Compound & Symmetry & Theory & Result \\
\hline
Y5Co5Al & Cmcm & r2SCAN meta-GGA & calculated bandgap energy 0.00 eV \\
In1 Ir2 Sn1 Sr1 & P4/nmm & r2SCAN meta-GGA & electric field gradient V$_{zz}$ at Sr 2.19 ×10²¹ V/m²; EFG asymmetry parameter η at the Sr site 0.00; absolute value of the nuclear quadrupole coupling constant of strontium 16.1 MHz; highest zero-field quadrupole resonance frequency of the Sr nuclei 2.69 MHz; electric field gradient V$_{zz}$ at In -1.55 ×10²¹ V/m²; EFG asymmetry parameter η at the In site 0.00 \\